Calculated properties

With HSE06, we obtain for the (112̄0) surface plane of hafnium lead carbide MAX phase (8.3 Å slab) (remark: doubtful: it includes the strain energy of another functional's geometry) a surface formation energy of 1.99 J m-2.